{"compound": "tetragonal HfZnAg2Te4", "space_group": "I-42m, No. 121", "method": "SCAN0", "volume [Å³ per atom]": 31.5}